Q: What does DFT (r2SCAN) give for Sr7Hf(BO3)6 (R-3)?
A: The mean on site force constant (Sr) is 112 N/m, the mean on site force constant (Hf) is 427 N/m, the mean on site force constant (B) is 620 N/m and the mean on site force constant (O) is 302 N/m.

Task: estimate the DFT (r2SCAN) result for BaIrIn2 (Cmcm).
Answer: mean on site force constant (Ba) 59 N/m, mean on site force constant (Ir) 99 N/m and mean on site force constant (In) 91 N/m

Task: estimate the r²SCAN+rVV10 result for Cd4ZnSe5 (R3m).
Answer: mean on site force constant (Cd) 96 N/m, mean on site force constant (Zn) 77 N/m and mean on site force constant (Se) 121 N/m

Q: What does DFT (r2SCAN) give for SrP2 (P21/c)?
A: The mean on site force constant (Sr) is 64 N/m and the mean on site force constant (P) is 142 N/m.

Task: estimate the DFT (r2SCAN) result for CdZn4Se4S (Imm2).
Answer: mean on site force constant (Cd) 97 N/m, mean on site force constant (Zn) 98 N/m, mean on site force constant (Se) 137 N/m and mean on site force constant (S) 140 N/m

Task: estimate the DFT (r2SCAN) result for Cr3Se3S (Cm).
Answer: mean on site force constant (Cr) 135 N/m, mean on site force constant (Se) 116 N/m and mean on site force constant (S) 128 N/m

Task: estimate the DFT (r2SCAN) result for HgCd(SCN)4 (cadmium mercury thiocyanate) (I-4).
Answer: mean on site force constant (Hg) 69 N/m, mean on site force constant (Cd) 132 N/m, mean on site force constant (C) 773 N/m, mean on site force constant (N) 643 N/m and mean on site force constant (S) 220 N/m

Task: estimate the DFT (r2SCAN) result for LaRhP (I4_1md).
Answer: mean on site force constant (La) 87 N/m, mean on site force constant (Rh) 105 N/m and mean on site force constant (P) 128 N/m

Task: estimate the r²SCAN+rVV10 result for Na3TlBr6 (P2_1/c).
Answer: mean on site force constant (Na) 25 N/m, mean on site force constant (Tl) 117 N/m and mean on site force constant (Br) 47 N/m

Q: What does r²SCAN+rVV10 give for BaSrAuN (Cmcm)?
A: The mean on site force constant (Ba) is 75 N/m, the mean on site force constant (Sr) is 103 N/m, the mean on site force constant (Au) is 30 N/m and the mean on site force constant (N) is 76 N/m.

Q: What does DFT (r2SCAN) give for Ca2AgF6 (P-1)?
A: The mean on site force constant (Ag) is 197 N/m, the mean on site force constant (Ca) is 136 N/m and the mean on site force constant (F) is 90 N/m.

Q: What does DFT (r2SCAN) give for La4Cu6MnS10 (P-1)?
A: The mean on site force constant (La) is 113 N/m, the mean on site force constant (Cu) is 59 N/m, the mean on site force constant (Mn) is 47 N/m and the mean on site force constant (S) is 110 N/m.

Task: estimate the DFT (r2SCAN) result for hexagonal HfRuP.
Answer: mean on site force constant (Hf) 177 N/m, mean on site force constant (Ru) 186 N/m and mean on site force constant (P) 199 N/m

Q: What does DFT (r2SCAN) give for half-Heusler yttrium palladium bismuthide (F-43m)?
A: The mean on site force constant (Y) is 111 N/m, the mean on site force constant (Pd) is 88 N/m and the mean on site force constant (Bi) is 119 N/m.

Task: estimate the DFT (r2SCAN) result for La2(CN2)NCl (Cmmm).
Answer: mean on site force constant (La) 182 N/m, mean on site force constant (C) 865 N/m, mean on site force constant (N) 377 N/m and mean on site force constant (Cl) 38 N/m

Q: What does r²SCAN+rVV10 give for alpha-magnesium bismuthide?
A: The mean on site force constant (Mg) is 51 N/m and the mean on site force constant (Bi) is 81 N/m.